First-principles data

LDA gives polar orthorhombic (Pca21) ZrO2 with Lu on 6.25% of the cation sites and compensating vacancies on 1.56% of the O sites (lattice-matched to the polar phase's (111) plane under +2% biaxial strain, own minimum-energy orientation, cation disorder from a single Zr30Lu2O63 SQS) (remark: not checked against measurements) a smallest pseudocubic lattice constant of 5.065 Å, an intermediate axis length of the pseudocubic unit cell of 5.088 Å and a long-axis lattice parameter of the pseudocubic cell of 5.250 Å. r2SCAN+rVV10 predicts that monoclinic (P21/c) HfO2 with Al on 3.12% and Y on 3.12% of cation sites and compensating vacancies on 1.56% of O sites (zero stress, one Hf30AlYO63 special quasirandom structure (SQS)) (remark: not checked against measurements) has a smallest pseudocubic lattice constant of 5.103 Å, an intermediate axis length of the pseudocubic unit cell of 5.176 Å and a long-axis lattice parameter of the pseudocubic cell of 5.252 Å. LDA gives ZrO2 + 12.5 at.% La (cation basis), orthorhombic Pbca, antipolar, with 3.12% of O sites empty to balance the dopant charge (lattice-matched to the polar phase's (001) plane under +2% biaxial strain, own minimum-energy orientation, cation disorder from a single Zr28La4O62 SQS) (remark: not checked against measurements) a smallest pseudocubic lattice constant of 5.021 Å, an intermediate axis length of the pseudocubic unit cell of 5.195 Å and a long-axis lattice parameter of the pseudocubic cell of 5.308 Å. PBEsol predicts that polar orthorhombic (Pca21) Hf0.5Zr0.5O2 with Er on 6.25% of the cation sites and compensating vacancies on 1.56% of the O sites (lattice-matched to the polar phase's (001) plane under +2% biaxial strain, own minimum-energy orientation, cation disorder from a single Hf15Zr15Er2O63 SQS) (remark: not checked against measurements) has a smallest pseudocubic lattice constant of 4.988 Å, an intermediate axis length of the pseudocubic unit cell of 5.150 Å and a long-axis lattice parameter of the pseudocubic cell of 5.357 Å. LDA predicts that m-phase ZrO2 (P21/c) with a tin content of 6.25% of all cations (lattice-matched to the polar phase's (111) plane under +2% biaxial strain, own minimum-energy orientation, cation disorder from a single Zr30Sn2O64 SQS) (remark: not checked against measurements) has a smallest pseudocubic lattice constant of 4.925 Å, an intermediate axis length of the pseudocubic unit cell of 5.077 Å and a long-axis lattice parameter of the pseudocubic cell of 5.293 Å. r2SCAN+rVV10 predicts that monoclinic HfO2 (P21/c) alloyed with Sc and V at 3.12% and 3.12% of the metal sites, respectively (zero stress, one Hf30ScVO64 special quasirandom structure (SQS)) (remark: not checked against measurements) has a smallest pseudocubic lattice constant of 5.079 Å, an intermediate axis length of the pseudocubic unit cell of 5.170 Å and a long-axis lattice parameter of the pseudocubic cell of 5.257 Å. r2SCAN+rVV10 predicts that non-polar orthorhombic HfO2 (space group Pbcn) co-doped with 6.25 cat.% Mg and 12.5 cat.% Nb (zero stress, one Hf26Nb4Mg2O64 special quasirandom structure (SQS)) (remark: not checked against measurements) has a smallest pseudocubic lattice constant of 4.890 Å, an intermediate axis length of the pseudocubic unit cell of 5.165 Å and a long-axis lattice parameter of the pseudocubic cell of 5.664 Å. r2SCAN predicts that antipolar orthorhombic (Pbca) ZrO2 with Sc on 12.5% of the cation sites and compensating vacancies on 3.12% of the O sites (clamped to the polar phase's (001) plane at +2% biaxial strain, in its own lowest orientation, one quasi-random Zr28Sc4O62 cell) (remark: not checked against measurements) has a smallest pseudocubic lattice constant of 4.989 Å, an intermediate axis length of the pseudocubic unit cell of 5.175 Å and a long-axis lattice parameter of the pseudocubic cell of 5.356 Å. PBEsol predicts that antipolar orthorhombic (Pbca) HfO2 with La on 6.25% of the cation sites, compensating vacancies on 1.56% of the O sites and uncompensated vacancies on 1.56% of the O sites (stress-free, one quasi-random Hf30La2O62 cell) (remark: not checked against measurements) has a smallest pseudocubic lattice constant of 5.011 Å, an intermediate axis length of the pseudocubic unit cell of 5.083 Å and a long-axis lattice parameter of the pseudocubic cell of 5.243 Å. PBEsol gives titanium-doped HfO2, antipolar orthorhombic phase (Pbca), dopant concentration 12.5% of cation sites (lattice-matched to the polar phase's (111) plane under +2% biaxial strain, own minimum-energy orientation, cation disorder from a single Hf28Ti4O64 SQS) (remark: not checked against measurements) a smallest pseudocubic lattice constant of 5.001 Å, an intermediate axis length of the pseudocubic unit cell of 5.053 Å and a long-axis lattice parameter of the pseudocubic cell of 5.237 Å. LDA predicts that polar orthorhombic (Pca21) ZrO2 with Ti on 12.5% of the cation sites (lattice-matched to the polar phase's (111) plane under 0% biaxial strain, own minimum-energy orientation, cation disorder from a single Zr28Ti4O64 SQS) (remark: not checked against measurements) has a smallest pseudocubic lattice constant of 4.966 Å, an intermediate axis length of the pseudocubic unit cell of 4.996 Å and a long-axis lattice parameter of the pseudocubic cell of 5.190 Å. PBEsol predicts that antipolar orthorhombic (Pbca) HfO2 with Mg on 6.25% of the cation sites and compensating vacancies on 3.12% of the O sites (clamped to the polar phase's (111) plane at 0% biaxial strain, in its own lowest orientation, one quasi-random Hf30Mg2O62 cell) (remark: not checked against measurements) has a smallest pseudocubic lattice constant of 5.010 Å, an intermediate axis length of the pseudocubic unit cell of 5.072 Å and a long-axis lattice parameter of the pseudocubic cell of 5.200 Å. LDA predicts that monoclinic (P21/c) Hf0.5Zr0.5O2 with S on 1.56% of the anion sites (stress-free, one quasi-random Hf16Zr16O63S cell) (remark: not checked against measurements) has a smallest pseudocubic lattice constant of 5.070 Å, an intermediate axis length of the pseudocubic unit cell of 5.196 Å and a long-axis lattice parameter of the pseudocubic cell of 5.196 Å. LDA gives monoclinic Hf0.5Zr0.5O2 (P21/c) alloyed with Ge and Ce at 3.12% and 3.12% of the metal sites, respectively (zero stress, one Hf15Zr15GeCeO64 special quasirandom structure (SQS)) (remark: not checked against measurements) a smallest pseudocubic lattice constant of 5.075 Å, an intermediate axis length of the pseudocubic unit cell of 5.146 Å and a long-axis lattice parameter of the pseudocubic cell of 5.259 Å. r2SCAN predicts that polar orthorhombic (Pca21) HfO2 with La on 6.25% of the cation sites and Ta on 6.25% of the cation sites (clamped to the polar phase's (001) plane at -2% biaxial strain, in its own lowest orientation, one quasi-random Hf28La2Ta2O64 cell) (remark: not checked against measurements) has a smallest pseudocubic lattice constant of 4.968 Å, an intermediate axis length of the pseudocubic unit cell of 5.168 Å and a long-axis lattice parameter of the pseudocubic cell of 5.294 Å. r2SCAN+rVV10 predicts that ZrO2 + 6.25 at.% Mg (cation basis), orthorhombic Pbca, antipolar, with 3.12% of O sites empty to balance the dopant charge (lattice-matched to the polar phase's (111) plane under -2% biaxial strain, own minimum-energy orientation, cation disorder from a single Zr30Mg2O62 SQS) (remark: not checked against measurements) has a smallest pseudocubic lattice constant of 5.025 Å, an intermediate axis length of the pseudocubic unit cell of 5.086 Å and a long-axis lattice parameter of the pseudocubic cell of 5.191 Å.